DFT results

CsFeSiO4 [Pna21] (gap: HSE06, wavelength: 589, thickness: 500) was studied in r2SCAN with independent particles and HSE06's gap, where its α(589 nm) equals 0.00 per μm, its photovoltaic efficiency limit for an absorber thickness of 500 nm equals 0.0 %, its high-frequency dielectric constant ε_∞ in the independent-particle approximation equals 2.81 and its reciprocal dispersive power equals 33.4.